DFT results

r²SCAN+rVV10 on r²SCAN geometries run on K atom inserted into amorphous TeO2, in charge state +1, mean value across supercells (remark: not checked against measurements; a learned potential made the glass; a lower path may be missing) finished: barrier to migrate 10 Å from its lowest site = 1.83 eV
r²SCAN on PBEsol geometries run on aluminum (Fm-3m, No. 225), I randomly substituted for Al, c = 5.8/100 per lattice site (remark: the lattice partly rebuilt itself on relaxing; a cell changed shape, which a film might not allow) finished: density of states at the Fermi level = 0.38 states/(eV atom)
RPBE//rev-vdW-DF2 run on surface reaction SiH2I2* → SiHI2* + H* on nickel-terminated δ-Ni2Si(100) (axes b < a < c) precovered with 5.7 iodine atoms/nm², periodic surface cell of 1.05 square nanometres (remark: an adsorbed state may be short-lived; the reactant is unbound in this method, so this means little) finished: activation barrier from the adsorbed reactant = 0.26 eV
DFT (r2SCAN) run on amorphous indium gallium zinc oxide with an atomic ratio of In:Ga:Zn = 5:1:6, O atom (bonded to 1 In and 3 Zn; 3.86 Å from the defect) at an O vacancy with one H 2.7 Å away (charge -1; as H on metal; the missing O was bonded to 1 In and 3 Zn; the metals nearest to the vacant site are Zn at 1.6 Å, Zn at 1.8 Å, In at 2.0 Å, Zn at 2.2 Å and Zn at 3.1 Å) (remark: such values missed their lab check; a learned potential made the glass; it may ionize in a larger cell; metals trap two of the electrons, and in HSE06 such forms are almost never as stable as charge +1) finished: quadrupole coupling C_Q of ¹⁷O = 1.58 MHz, field-gradient asymmetry η = 0.26
LAK on r²SCAN geometries run on W-doped InGaZnO4 (R3m, 6.25% of Zn sites, 7.7×10²⁰ cm⁻³), Ga and Zn separated into different layers, periodic neutral dopants, undoped r2SCAN lattice parameters, site sym. 3m, w/o SOC (remark: not checked against measurements) finished: band velocity relative to the undoped band's (corrected for the array's band folding, at the Fermi surface) = 1, spectral weight kept by the unfolded band (at the Fermi surface) = 98 %, share of the band on W (at the Fermi surface) = 0.9 %, share of the band on the replaced atom before doping (at the Fermi surface) = 0.5 %
r²SCAN molecular dynamics run on aminated monoclinic HfO2(001), with 3.8 bridging NH2 and 3.8 bridging OH per nm², then modified (added HF: 5.7 per nm²), recoil ejection of NH3 from the surface, single-trajectory MD, 0.6074 eV outward-normal recoil of the intact NH3, which has no covalent bonds to the surface and its N 0.73 Å below the highest atom, 1.06 nm² cell, 0 K finished: kinetic energy of the NH3 along the normal (at 20.8 fs) = 0.47 eV, kinetic energy of the NH3 along the normal (at 44.8 fs) = 0.30 eV, kinetic energy of the NH3 along the normal (at 74.8 fs) = 0.19 eV, kinetic energy of the NH3 along the normal (at 113.8 fs) = 0.12 eV
rev-vdW-DF2//r²SCAN+rVV10 run on HfF4(-111) surface, reaction Hf* + F* + Ga(NMe2)3(g) → Hf(NMe2)* + GaF(NMe2)2(g) at a top Hf atom (originally bonded to 6 F), in-plane supercell area: 1.78 nm2 (remark: not checked against measurements) finished: reaction energy of the ligand's uptake = 0.04 eV
HSE06 on r²SCAN geometries run on amorphous indium gallium zinc oxide with an atomic ratio of In:Ga:Zn = 1:3:6, Zn atom (bonded to 4 O; 3.15 Å from the defect) at an O vacancy (charge 0; the missing O was bonded to 4 Zn; nearest metals Zn at 1.6 Å, Zn at 1.8 Å, Zn at 1.8 Å, Zn at 2.9 Å and Zn at 3.1 Å) (remark: such values missed their lab check; a learned potential made the glass) finished: quadrupole coupling C_Q of ⁶⁷Zn = 18.7 MHz
harmonic transition-state theory on r²SCAN+rVV10//rev-vdW-DF2 run on the reaction SiCl4* → SiCl3* + Cl* on Si-terminated tetragonal WSi2(112) precovered with 9.6 CO per nm², 1.24 nm² cell (remark: the same calculation in rev-vdW-DF2 missed its lab check on clean surfaces' barriers; the layer has a lower arrangement that the search missed; the barrier may be too high, as the path starts above the reactants' lowest state; the surface itself rearranges; counts from the reactant's rearranged layer; the top may be too high, as its layer is in a higher form than the reactant's; the search may have missed a lower arrangement of the layer; may include a further rebuilding of the surface; the layer is metastable; the barrier may be too low, as DFT didn't follow the whole path; may be too fast, as any rise to the separated fragments isn't counted) finished: log10 of the reaction probability per collision from the gas (300 °C, if the layer doesn't block it) = -16.3
PBE0-D3(BJ)/SMD//B3LYP-D4 run on reaction of H3PO4 with the SiF2O(SiH2O) ring (a cluster representing strained SiO2) in water that breaks the Si–O bond of SiF2-O, 3 additional explicit H₂O, etchant at 1 mol L⁻¹, associative reaction path (remark: this method missed its lab check) finished: Gibbs energy barrier at 25 °C (largest rise from the reactants or any minimum reached first) = 51.6 kJ/mol, log10 of the Eyring rate per bond in s⁻¹ (25 °C, 1 mol/L of etchant) = 3.8
PBEsol + non-self-consistent spin-orbit coupling on rescaled r²SCAN geometries run on tantalum carbide (Fm-3m, No. 225), freestanding (110) thin film (t = 0.63 nm), at 300 K, for charge transport in the [001] direction in a slab of 4 atomic planes (remark: not checked against measurements) finished: ballistic conductance per width = 5.45 G₀/nm, ballistic conductance per cross-sectional area = 0.672 ×10¹⁵ S/m², ratio to the bulk's ballistic conductance per area = 0.709, ratio to the bulk's conductivity (at the same constant relaxation time) = 0.338
RPBE//r²SCAN+rVV10 run on FeCl2(10-14) surface, reaction Fe(NH3)2* + 2 Cl* → Fe vacancy + FeCl2(NH3)2(g) at a top Fe atom (originally bonded to 5 Cl), in-plane supercell area: 1.50 nm2 (remark: not checked against measurements; includes a rearrangement of the surface; its electronic state is in doubt; the vacancy's form may be peculiar to r2SCAN+rVV10) finished: desorption energy of the etch product = -0.38 eV
PBEsol on HSE06 geometries run on silicon, Be on a lattice site (BeSi), charge -1, spin 1/2, about Cs symmetry, nucleus: Si with 4 Si at 2.36 to 2.37 Å, 2.36 Å from the atom with the most spin, mean of 2 alike (remark: probably depends on the cell's size; the isotropic part lacks core polarization) finished: isotropic ²⁹Si hyperfine coupling a = -1.76 MHz, axial ²⁹Si hyperfine coupling b (A∥ = a + 2b) = -2.17 MHz
r²SCAN+rVV10//rev-vdW-DF2 run on N(CH3)2 loss from Al(CH2CHCH2)(N(CH3)2)* to give Al(CH2CHCH2)* + N(CH3)2* on NiAl(100) (Al-terminated) (remark: the same calculation in rev-vdW-DF2 missed its lab check) finished: activation barrier from the adsorbed reactant = 1.01 eV
transition-state theory on rev-vdW-DF2//r²SCAN+rVV10 run on RuO2 (110) surface, no adsorbates, etch step *OH + *OH → *O + H2O(g) (H2O forming from OH and a neighbouring OH; once the site has reacted with 2 HF), in-plane supercell area: 1.18 nm2 (remark: not checked against measurements; its electronic state is in doubt; r2SCAN+rVV10's magnetism here may be an artefact; the initial surface may have a lower form; the products lie above the transition state) finished: log10 of the rate constant of crossing the barrier in s⁻¹ (25 °C) = -17.8, log10 of the rate constant of crossing the barrier in s⁻¹ (250 °C) = -4.3, log10 of the rate constant of crossing the barrier in s⁻¹ (600 °C) = 3.0
DD-RSH-CAM run on Ga3AlP4 (P-43m, No. 215), substitutional Zn impurity at the Al site (ZnAl), alloy with ordered site occupancies finished: distance from the Zn atom to its nearest neighbour, P (charge -1) = 2.37 Å, displacement of the Zn atom from the lattice site (charge -1) = 0.00 Å
r²SCAN+rVV10 run on clean GaSb(110), reaction Si2H6(g) → SiH3* + SiH3* (dissociative adsorption; SiH3 goes to the Sb atom and SiH3 to the Ga atom) at two bonded surface atoms (bare Ga and bare Sb), 1.58 nm² cell (remark: not checked against measurements) finished: adsorption energy before reaction (negative if bound) = -0.56 eV, reaction energy (from the separated reactants to the product) = -0.85 eV
hybrid DFT (HSE06) run on magnesium oxide, pair made of a substitutional Al impurity at the Mg site and a substitutional Ti impurity at the Mg site (AlMg–TiMg), charge +1, spin 1, about C2v symmetry, nucleus: Ti with 6 O at 2.14 to 2.17 Å, part of the defect and with the most spin (remark: transition-metal guests' couplings missed their lab check; much of the isotropic part may be the PAW potential's error; the orbital term is left out, and may be large) finished: principal ⁴⁷Ti hyperfine value (smallest in size) = 25.9 MHz, principal ⁴⁷Ti hyperfine value (middle in size) = 43.0 MHz, principal ⁴⁷Ti hyperfine value (largest in size) = 45.3 MHz, core-polarization part of the isotropic ⁴⁷Ti hyperfine coupling = 50.4 MHz
DFT (PBEsol) run on clean Ge(001)-(2×1) surface, band of the Ge-H stretch of GeH bonded to three Ge (one mode per cell) at the reacting site after the step GeH4(g) → GeH3* + H* (at the two atoms of one dimer (bare Ge and bare Ge)), slab model with a cell area of 2.6 nm² (remark: not checked against measurements; the product may have lower forms) finished: infrared intensity (per cell, field normal to the surface) = 17 km/mol
PBEsol on HSE06 geometries run on HZO (Pc, No. 7), substitutional Rh impurity at the Hf site (RhHf), polar orthorhombic phase, Hf and Zr in alternate (001) planes, charge 0, spin 1/2, about C1 symmetry, nucleus: Zr with 7 O at 2.08 to 2.30 Å, 3.65 Å from the atom with the most spin (remark: not checked against measurements) finished: quadrupole coupling eQVzz/h of ⁹¹Zr = 25.9 MHz
DFT (PBEsol) run on polar orthorhombic (space group No. 29) ZrO2 with Mg on 3.12% of cation sites, compensating V_O on 1.56% and uncompensated V_O on 1.56% of O sites, zero external stress, random alloy modelled by one Zr31MgO62 SQS (remark: not checked against measurements) finished: Hill bulk modulus = 199 GPa, Hill shear modulus = 94 GPa
r²SCAN+rVV10 run on clean P-terminated Si(001)-(2×1), neutral N atom on Si's site, 2.36 nm² simulation cell finished: mean length of the N atom's bonds to the host (in the ninth atomic layer) = 1.84 Å
r²SCAN on HSE06 geometries run on BN (F-43m), C on B's site next to a vacancy of B, charge -1, spin 1/2, about Cs symmetry, nucleus: B with 4 N at 1.51 to 1.59 Å, 1.51 Å from the atom with the most spin (remark: in a test radical the isotropic part was over 25% off the all-electron value) finished: isotropic ¹¹B hyperfine coupling a = -20.7 MHz, axial ¹¹B hyperfine coupling b (A∥ = a + 2b) = 2.39 MHz
rev-vdW-DF2 run on the reaction CH3CH2OH* → CH3CHOH* + H* on Rh(111) precovered with 9.9 F per nm², 1.01 nm² cell (remark: this method missed its lab check on clean surfaces' barriers) finished: activation barrier from the adsorbed reactant = 0.93 eV